Simulation summary

Rb3CdH5 (space group I4/mcm); r2SCAN; energy spacing of the two uppermost valence bands 0.64 eV
beta-magnesium pyrophosphate; r2SCAN; energy spacing of the two uppermost valence bands 0.18 eV
Ag5Au3S4 (space group P1); r2SCAN; energy spacing of the two uppermost valence bands 0.15 eV
thionyl fluoride (space group P21/c); r2SCAN+rVV10; energy spacing of the two uppermost valence bands 0.00 eV
Cs2RbScF6 (space group Fm-3m); r2SCAN; energy spacing of the two uppermost valence bands 0.00 eV
Mg2O(SO4) (space group C2/m); r2SCAN; energy spacing of the two uppermost valence bands 0.40 eV
Ag2ScGaSe4 (space group I-4); r2SCAN+rVV10; energy spacing of the two uppermost valence bands 0.14 eV
Ba4AsS2Br (space group P2/m); r2SCAN+rVV10; energy spacing of the two uppermost valence bands 0.28 eV
Rb2PbCd2Te4 (space group C2/m); r2SCAN+rVV10; energy spacing of the two uppermost valence bands 0.56 eV
CaZn3O4 (space group Amm2); r2SCAN; energy spacing of the two uppermost valence bands 0.00 eV
C2PN3Cl4 (space group Cmcm); r2SCAN+rVV10; energy spacing of the two uppermost valence bands 0.00 eV
LaTeF (space group P63/mmc); r2SCAN; energy spacing of the two uppermost valence bands 0.00 eV
CuCdAlTe3 (space group Cm); r2SCAN+rVV10; energy spacing of the two uppermost valence bands 0.20 eV
YRhTe (space group F-43m); r2SCAN; energy spacing of the two uppermost valence bands 0.00 eV
GeSiCl (space group P-3m1); r2SCAN+rVV10; energy spacing of the two uppermost valence bands 0.00 eV
Rb4H3Cl (space group Cmmm); r2SCAN+rVV10; energy spacing of the two uppermost valence bands 0.37 eV
C28H18N6 (space group P-1); r2SCAN+rVV10; energy spacing of the two uppermost valence bands 0.56 eV
TlAlCl4 (space group Pnma); r2SCAN+rVV10; energy spacing of the two uppermost valence bands 0.00 eV
Ga2GeO5 (space group Cmcm); r2SCAN; energy spacing of the two uppermost valence bands 0.00 eV
Cs2SnP2Se6 (space group P21/c); r2SCAN+rVV10; energy spacing of the two uppermost valence bands 0.00 eV
Na2BaSi2O6 (space group P21); r2SCAN; energy spacing of the two uppermost valence bands 0.02 eV
La2ZnPtO6 (space group R-3); r2SCAN; energy spacing of the two uppermost valence bands 0.30 eV
SiTeCl (space group C2/m); r2SCAN+rVV10; energy spacing of the two uppermost valence bands 1.37 eV
SrPo (space group Fm-3m); r2SCAN+rVV10; energy spacing of the two uppermost valence bands 0.00 eV
Li7VN4 (space group P42/nmc); r2SCAN; energy spacing of the two uppermost valence bands 0.58 eV
K2Ag2HgCl6 (space group C2/m); r2SCAN+rVV10; energy spacing of the two uppermost valence bands 0.00 eV
Na3PrAc2Te6 (space group C2/m); r2SCAN+rVV10; energy spacing of the two uppermost valence bands 0.01 eV
PtSiSb (space group P21/c); r2SCAN; energy spacing of the two uppermost valence bands 0.98 eV
C12H8AgF6N6P (space group P-1); r2SCAN+rVV10; energy spacing of the two uppermost valence bands 1.65 eV
AlNb3(PO4)6 (space group R3); r2SCAN; energy spacing of the two uppermost valence bands 0.02 eV
Li2CeSe2S (space group Cmmm); r2SCAN; energy spacing of the two uppermost valence bands 0.43 eV
Y2Ag2Te3S (space group Cm); r2SCAN+rVV10; energy spacing of the two uppermost valence bands 0.56 eV